[phonons alone in r2SCAN, at 300 K] C16 Zr₂Ni (space group I4/mcm, tetragonal): r2SCAN electron mean free path at 300 K, including any spin-orbit correction = 2.1 nm, ρ_ph(300 K) = 86.18 μΩ·cm
[the Boltzmann equation for a metal (on r2SCAN's electron-phonon coupling, with PBEsol's spin-orbit correction)] Zr6IrSb2 (space group P-62m): r2SCAN electron mean free path at 300 K, including any spin-orbit correction = 3.7 nm, phonon-limited electrical resistivity at 300 K (r2SCAN, including any spin-orbit correction) = 52.09 μΩ·cm, 300 K resistivity of 8-nm-wide square nanowires from r2SCAN, corrected for spin-orbit interaction where applicable = 28.8 μΩ·cm, electron Drude lifetime τ_D at T = 300 K from r2SCAN, with spin–orbit correction if any = 8.7 fs, electrical resistivity anisotropy ratio (max/min) = 4.67, ρ_el-ph (T = 300 K, lowest-resistivity direction) = 24.80 μΩ·cm
[the Boltzmann equation for a metal (on r2SCAN's electron-phonon coupling, with PBEsol's spin-orbit correction)] 1T-TiTe2 (space group P-3m1): r2SCAN electron mean free path at 300 K, including any spin-orbit correction = 4.0 nm, phonon-limited electrical resistivity at 300 K (r2SCAN, including any spin-orbit correction) = 93.20 μΩ·cm, 300 K resistivity of 8-nm-wide square nanowires from r2SCAN, corrected for spin-orbit interaction where applicable = 88.3 μΩ·cm, electron Drude lifetime τ_D at T = 300 K from r2SCAN, with spin–orbit correction if any = 10.4 fs, electrical resistivity anisotropy ratio (max/min) = 10.04, ρ_el-ph (T = 300 K, lowest-resistivity direction) = 65.23 μΩ·cm
[phonons alone in r2SCAN, at 300 K] PdAsS (space group P2₁3, cubic): r2SCAN electron mean free path at 300 K, including any spin-orbit correction = 6.3 nm, ρ_ph(300 K) = 51.54 μΩ·cm
[phonons alone in r2SCAN, at 300 K] ScAg₂In₄ (space group P4/mmm, tetragonal): r2SCAN electron mean free path at 300 K, including any spin-orbit correction = 10.6 nm, phonon-limited electrical resistivity at 300 K (r2SCAN, including any spin-orbit correction) = 16.92 μΩ·cm
[the Boltzmann equation for a metal (on r2SCAN's electron-phonon coupling, with PBEsol's spin-orbit correction)] CaAuGa (space group Pnma, orthorhombic): r2SCAN electron mean free path at 300 K, including any spin-orbit correction = 6.1 nm, ρ_ph(300 K) = 38.92 μΩ·cm, 300 K resistivity of 8-nm-wide square nanowires from r2SCAN, corrected for spin-orbit interaction where applicable = 44.0 μΩ·cm, electron Drude lifetime τ_D at T = 300 K from r2SCAN, with spin–orbit correction if any = 9.5 fs, resistivity along the most resistive direction divided by that along the least resistive (r²SCAN, any spin-orbit correction included) = 2.06, lowest principal value of ρ_e-ph at 300 K from r2SCAN with any correction for spin-orbit interaction = 28.66 μΩ·cm
[the Boltzmann equation for a metal (on r2SCAN's electron-phonon coupling, with PBEsol's spin-orbit correction)] LuHfN₂ (space group R3̄m, rhombohedral): r2SCAN electron mean free path at 300 K, including any spin-orbit correction = 9.5 nm, ρ_ph(300 K) = 12.19 μΩ·cm, 300 K resistivity of 8-nm-wide square nanowires from r2SCAN, corrected for spin-orbit interaction where applicable = 26.7 μΩ·cm, electron Drude lifetime τ_D at T = 300 K from r2SCAN, with spin–orbit correction if any = 9.0 fs, resistivity along the most resistive direction divided by that along the least resistive (r²SCAN, any spin-orbit correction included) = 1.08, lowest principal value of ρ_e-ph at 300 K from r2SCAN with any correction for spin-orbit interaction = 11.57 μΩ·cm
[the Boltzmann equation for a metal (on r2SCAN's electron-phonon coupling, with PBEsol's spin-orbit correction)] D024 HfPt₃ (space group P6₃/mmc, hexagonal): r2SCAN electron mean free path at 300 K, including any spin-orbit correction = 53.8 nm, phonon-limited electrical resistivity at 300 K (r2SCAN, including any spin-orbit correction) = 21.57 μΩ·cm, 300 K resistivity of 8-nm-wide square nanowires from r2SCAN, corrected for spin-orbit interaction where applicable = 63.5 μΩ·cm, electron Drude lifetime τ_D at T = 300 K from r2SCAN, with spin–orbit correction if any = 78.5 fs, electrical resistivity anisotropy ratio (max/min) = 1.69, ρ_el-ph (T = 300 K, lowest-resistivity direction) = 15.72 μΩ·cm
[phonons alone in r2SCAN, at 300 K] anticotunnite Mg₂Si: r2SCAN electron mean free path at 300 K, including any spin-orbit correction = 10.7 nm, phonon-limited electrical resistivity at 300 K (r2SCAN, including any spin-orbit correction) = 59.57 μΩ·cm
[the Boltzmann equation for a metal (on r2SCAN's electron-phonon coupling, with PBEsol's spin-orbit correction)] Y3As2Te (space group P-3m1): r2SCAN electron mean free path at 300 K, including any spin-orbit correction = 15.3 nm, phonon-limited electrical resistivity at 300 K (r2SCAN, including any spin-orbit correction) = 19.95 μΩ·cm, 300 K resistivity of 8-nm-wide square nanowires from r2SCAN, corrected for spin-orbit interaction where applicable = 41.7 μΩ·cm, electron Drude lifetime τ_D at T = 300 K from r2SCAN, with spin–orbit correction if any = 21.2 fs, resistivity along the most resistive direction divided by that along the least resistive (r²SCAN, any spin-orbit correction included) = 2.98, lowest principal value of ρ_e-ph at 300 K from r2SCAN with any correction for spin-orbit interaction = 15.53 μΩ·cm
[the Boltzmann equation for a metal (on r2SCAN's electron-phonon coupling, with PBEsol's spin-orbit correction)] BaHg (space group Pm-3m): r2SCAN electron mean free path at 300 K, including any spin-orbit correction = 6.3 nm, phonon-limited electrical resistivity at 300 K (r2SCAN, including any spin-orbit correction) = 27.37 μΩ·cm, 300 K resistivity of 8-nm-wide square nanowires from r2SCAN, corrected for spin-orbit interaction where applicable = 38.9 μΩ·cm, Drude scattering time τ at 300 K = 8.67 fs, resistivity along the most resistive direction divided by that along the least resistive (r²SCAN, any spin-orbit correction included) = 1.00, lowest principal value of ρ_e-ph at 300 K from r2SCAN with any correction for spin-orbit interaction = 27.37 μΩ·cm
[phonons alone in r2SCAN, at 300 K] CaMg₈Al₄ (space group I4/mmm, tetragonal): r2SCAN electron mean free path at 300 K, including any spin-orbit correction = 11.1 nm, ρ_ph(300 K) = 14.27 μΩ·cm
[phonons alone in r2SCAN, at 300 K] Ti₃RhC₂ (space group P6₃/mmc, hexagonal): r2SCAN electron mean free path at 300 K, including any spin-orbit correction = 10.1 nm, phonon-limited electrical resistivity at 300 K (r2SCAN, including any spin-orbit correction) = 17.34 μΩ·cm
[phonons alone in r2SCAN, at 300 K] Ba₃Pd₄As₄ (space group Pmmm, orthorhombic): r2SCAN electron mean free path at 300 K, including any spin-orbit correction = 6.8 nm, ρ_ph(300 K) = 46.80 μΩ·cm
[the Boltzmann equation for a metal (on r2SCAN's electron-phonon coupling, with PBEsol's spin-orbit correction)] AgSn₂Se₃ (space group Immm, orthorhombic): r2SCAN electron mean free path at 300 K, including any spin-orbit correction = 3.3 nm, phonon-limited electrical resistivity at 300 K (r2SCAN, including any spin-orbit correction) = 69.51 μΩ·cm, 300 K resistivity of 8-nm-wide square nanowires from r2SCAN, corrected for spin-orbit interaction where applicable = 62.8 μΩ·cm, electron Drude lifetime τ_D at T = 300 K from r2SCAN, with spin–orbit correction if any = 4.9 fs, electrical resistivity anisotropy ratio (max/min) = 2.04, ρ_el-ph (T = 300 K, lowest-resistivity direction) = 47.87 μΩ·cm
[the Boltzmann equation for a metal (on r2SCAN's electron-phonon coupling, with PBEsol's spin-orbit correction)] NbNi₄Au (space group F4̄3m, cubic): r2SCAN electron mean free path at 300 K, including any spin-orbit correction = 7.0 nm, phonon-limited electrical resistivity at 300 K (r2SCAN, including any spin-orbit correction) = 38.27 μΩ·cm, 300 K resistivity of 8-nm-wide square nanowires from r2SCAN, corrected for spin-orbit interaction where applicable = 62.8 μΩ·cm, electron Drude lifetime τ_D at T = 300 K from r2SCAN, with spin–orbit correction if any = 28.2 fs, resistivity along the most resistive direction divided by that along the least resistive (r²SCAN, any spin-orbit correction included) = 1.00, lowest principal value of ρ_e-ph at 300 K from r2SCAN with any correction for spin-orbit interaction = 38.27 μΩ·cm
[phonons alone in r2SCAN, at 300 K] Ti₆C₂O (space group P4₂/mnm, tetragonal): r2SCAN electron mean free path at 300 K, including any spin-orbit correction = 4.2 nm, phonon-limited electrical resistivity at 300 K (r2SCAN, including any spin-orbit correction) = 39.50 μΩ·cm
[the Boltzmann equation for a metal (on r2SCAN's electron-phonon coupling, with PBEsol's spin-orbit correction)] Zr3CBi (space group Cmcm): r2SCAN electron mean free path at 300 K, including any spin-orbit correction = 4.7 nm, phonon-limited electrical resistivity at 300 K (r2SCAN, including any spin-orbit correction) = 52.28 μΩ·cm, 300 K resistivity of 8-nm-wide square nanowires from r2SCAN, corrected for spin-orbit interaction where applicable = 47.4 μΩ·cm, Drude scattering time τ at 300 K = 10.67 fs, resistivity along the most resistive direction divided by that along the least resistive (r²SCAN, any spin-orbit correction included) = 2.97, lowest principal value of ρ_e-ph at 300 K from r2SCAN with any correction for spin-orbit interaction = 33.68 μΩ·cm
[phonons alone in r2SCAN, at 300 K] B2 PdBe (space group Pm3̄m, cubic): r2SCAN electron mean free path at 300 K, including any spin-orbit correction = 11.8 nm, ρ_ph(300 K) = 10.09 μΩ·cm
[the Boltzmann equation for a metal (on r2SCAN's electron-phonon coupling, with PBEsol's spin-orbit correction)] Hf4NbN4 (space group I4/m): r2SCAN electron mean free path at 300 K, including any spin-orbit correction = 5.1 nm, ρ_ph(300 K) = 39.83 μΩ·cm, 300 K resistivity of 8-nm-wide square nanowires from r2SCAN, corrected for spin-orbit interaction where applicable = 49.1 μΩ·cm, electron Drude lifetime τ_D at T = 300 K from r2SCAN, with spin–orbit correction if any = 8.8 fs, resistivity along the most resistive direction divided by that along the least resistive (r²SCAN, any spin-orbit correction included) = 2.22, lowest principal value of ρ_e-ph at 300 K from r2SCAN with any correction for spin-orbit interaction = 32.53 μΩ·cm
[phonons alone in r2SCAN, at 300 K] YMg3Rh (space group P21/m): r2SCAN electron mean free path at 300 K, including any spin-orbit correction = 10.4 nm, ρ_ph(300 K) = 20.34 μΩ·cm
[the Boltzmann equation for a metal (on r2SCAN's electron-phonon coupling, with PBEsol's spin-orbit correction)] Sc₃Te₂S₂ (space group C2/m, monoclinic): r2SCAN electron mean free path at 300 K, including any spin-orbit correction = 8.0 nm, phonon-limited electrical resistivity at 300 K (r2SCAN, including any spin-orbit correction) = 42.59 μΩ·cm, 300 K resistivity of 8-nm-wide square nanowires from r2SCAN, corrected for spin-orbit interaction where applicable = 50.7 μΩ·cm, electron Drude lifetime τ_D at T = 300 K from r2SCAN, with spin–orbit correction if any = 15.0 fs, electrical resistivity anisotropy ratio (max/min) = 2.08, ρ_el-ph (T = 300 K, lowest-resistivity direction) = 30.40 μΩ·cm
[phonons alone in r2SCAN, at 300 K] Sr2Al2Si3 (space group C2/m): r2SCAN electron mean free path at 300 K, including any spin-orbit correction = 4.8 nm, ρ_ph(300 K) = 92.77 μΩ·cm
[the Boltzmann equation for a metal (on r2SCAN's electron-phonon coupling, with PBEsol's spin-orbit correction)] HfTaC₂ (space group R3̄m, rhombohedral): r2SCAN electron mean free path at 300 K, including any spin-orbit correction = 6.2 nm, phonon-limited electrical resistivity at 300 K (r2SCAN, including any spin-orbit correction) = 17.03 μΩ·cm, 300 K resistivity of 8-nm-wide square nanowires from r2SCAN, corrected for spin-orbit interaction where applicable = 30.4 μΩ·cm, electron Drude lifetime τ_D at T = 300 K from r2SCAN, with spin–orbit correction if any = 7.0 fs, electrical resistivity anisotropy ratio (max/min) = 1.12, ρ_el-ph (T = 300 K, lowest-resistivity direction) = 15.83 μΩ·cm
[phonons alone in r2SCAN, at 300 K] Y5AlS4 (space group I4/m): r2SCAN electron mean free path at 300 K, including any spin-orbit correction = 8.6 nm, phonon-limited electrical resistivity at 300 K (r2SCAN, including any spin-orbit correction) = 27.59 μΩ·cm
[the Boltzmann equation for a metal (on r2SCAN's electron-phonon coupling, with PBEsol's spin-orbit correction)] Ta₂Re (space group I4/mmm, tetragonal): r2SCAN electron mean free path at 300 K, including any spin-orbit correction = 22.4 nm, ρ_ph(300 K) = 5.95 μΩ·cm, 300 K resistivity of 8-nm-wide square nanowires from r2SCAN, corrected for spin-orbit interaction where applicable = 19.0 μΩ·cm, electron Drude lifetime τ_D at T = 300 K from r2SCAN, with spin–orbit correction if any = 27.1 fs, resistivity along the most resistive direction divided by that along the least resistive (r²SCAN, any spin-orbit correction included) = 1.92, lowest principal value of ρ_e-ph at 300 K from r2SCAN with any correction for spin-orbit interaction = 5.00 μΩ·cm
[the Boltzmann equation for a metal (on r2SCAN's electron-phonon coupling, with PBEsol's spin-orbit correction)] antiperovskite Y₃SnC: r2SCAN electron mean free path at 300 K, including any spin-orbit correction = 7.0 nm, phonon-limited electrical resistivity at 300 K (r2SCAN, including any spin-orbit correction) = 33.79 μΩ·cm, 300 K resistivity of 8-nm-wide square nanowires from r2SCAN, corrected for spin-orbit interaction where applicable = 69.5 μΩ·cm, electron Drude lifetime τ_D at T = 300 K from r2SCAN, with spin–orbit correction if any = 14.8 fs, electrical resistivity anisotropy ratio (max/min) = 1.00, ρ_el-ph (T = 300 K, lowest-resistivity direction) = 33.79 μΩ·cm
[phonons alone in r2SCAN, at 300 K] Zr₄RhGa (space group I422, tetragonal): r2SCAN electron mean free path at 300 K, including any spin-orbit correction = 2.4 nm, phonon-limited electrical resistivity at 300 K (r2SCAN, including any spin-orbit correction) = 79.11 μΩ·cm
[the Boltzmann equation for a metal (on r2SCAN's electron-phonon coupling, with PBEsol's spin-orbit correction)] TaV₂C (space group Cmcm, orthorhombic): r2SCAN electron mean free path at 300 K, including any spin-orbit correction = 10.4 nm, phonon-limited electrical resistivity at 300 K (r2SCAN, including any spin-orbit correction) = 15.22 μΩ·cm, 300 K resistivity of 8-nm-wide square nanowires from r2SCAN, corrected for spin-orbit interaction where applicable = 35.0 μΩ·cm, Drude scattering time τ at 300 K = 21.1 fs, resistivity along the most resistive direction divided by that along the least resistive (r²SCAN, any spin-orbit correction included) = 1.05, lowest principal value of ρ_e-ph at 300 K from r2SCAN with any correction for spin-orbit interaction = 14.83 μΩ·cm
[the Boltzmann equation for a metal (on r2SCAN's electron-phonon coupling, with PBEsol's spin-orbit correction)] Sc₁₀Ge₃Sb₃ (space group P6̄2m, hexagonal): r2SCAN electron mean free path at 300 K, including any spin-orbit correction = 3.9 nm, ρ_ph(300 K) = 72.41 μΩ·cm, 300 K resistivity of 8-nm-wide square nanowires from r2SCAN, corrected for spin-orbit interaction where applicable = 97.7 μΩ·cm, electron Drude lifetime τ_D at T = 300 K from r2SCAN, with spin–orbit correction if any = 14.2 fs, resistivity along the most resistive direction divided by that along the least resistive (r²SCAN, any spin-orbit correction included) = 1.11, lowest principal value of ρ_e-ph at 300 K from r2SCAN with any correction for spin-orbit interaction = 67.70 μΩ·cm
[phonons alone in r2SCAN, at 300 K] ErNi₄P₂ (space group P4₂/mnm, tetragonal): r2SCAN electron mean free path at 300 K, including any spin-orbit correction = 3.8 nm, phonon-limited electrical resistivity at 300 K (r2SCAN, including any spin-orbit correction) = 47.72 μΩ·cm
[the Boltzmann equation for a metal (on r2SCAN's electron-phonon coupling, with PBEsol's spin-orbit correction)] Ti2MoPb (space group P4/mmm): r2SCAN electron mean free path at 300 K, including any spin-orbit correction = 5.1 nm, phonon-limited electrical resistivity at 300 K (r2SCAN, including any spin-orbit correction) = 42.33 μΩ·cm, 300 K resistivity of 8-nm-wide square nanowires from r2SCAN, corrected for spin-orbit interaction where applicable = 49.8 μΩ·cm, electron Drude lifetime τ_D at T = 300 K from r2SCAN, with spin–orbit correction if any = 12.0 fs, resistivity along the most resistive direction divided by that along the least resistive (r²SCAN, any spin-orbit correction included) = 1.33, lowest principal value of ρ_e-ph at 300 K from r2SCAN with any correction for spin-orbit interaction = 35.41 μΩ·cm